Calculations on Ga<sub>4</sub>Co<sub>3</sub>Mn (P4/mmm) with PBEsol yield a wavenumber of the lowest-lying optical phonon at the Brillouin zone centre (negative if imaginary) of 91.79 1/cm.

With HSE06, we obtain for ordered PbS<sub>0.2</sub>Se<sub>0.8</sub> (Immm) a calculated smallest direct gap of 0.787 eV.

Calculations on TlY<sub>3</sub> (Pm-3m) with PET-OMat-S (machine-learned potential) yield a speed of sound (longitudinal, polycrystalline) of 3.399 km s⁻¹, an isotropic aggregate V<sub>S</sub> of 1.881 km s⁻¹ and a Debye temperature from elastic constants of 203.0 K.

With r2SCAN, we obtain for Hf<sub>3</sub>SiO (Cmcm) (at 1.5 gigapascals) a longest Si–neighbour distance in the first coordination sphere of 2.778 Å and a relative volume variation of -0.835 %.

With r²SCANh, we obtain for MnGeBr4 (C2/m) a maximum local spin moment of 4.647 μ_B.

Calculations on ordered BiSe<sub>1.5</sub>S<sub>0.5</sub> (Cm) with rVV10 yield an atomic volume of 28 Å3/atom.

Calculations on MnFe<sub>5</sub>Si<sub>2</sub> (P-4m2) with PBEsol yield a net spin moment of 0.9 μB/atom.

Calculations on As<sub>2</sub>Te<sub>5</sub> (C2/m) with TM (remark: doubtful: it includes the strain energy of another functional's geometry) yield a formation energy of 0.1 eV atom⁻¹.

With optPBE-vdW, we obtain for Al<sub>2</sub>Ba<sub>3</sub>GeSi (C2/m) a formation energy of -0.5 eV atom⁻¹.

With RPA@r²SCAN, we obtain for La<sub>2</sub>PO<sub>2</sub> (I4/mmm) a formation energy of -2.7 eV atom⁻¹.

Calculations on PtNi3Si2 (P-6m2) with r2SCAN yield an atomic volume of 12 Å3/atom.

With Stillinger-Weber (force field), we obtain for ordered Hg<sub>0.6</sub>Zn<sub>0.4</sub>Se (Cm) (uniaxial strain ∥ [100]: +3%) a strain energy E<sub>s</sub> of 4.630 meV atom⁻¹ and a σ<sub>uniaxial</sub> (tensile > 0) of 1.969 GPa.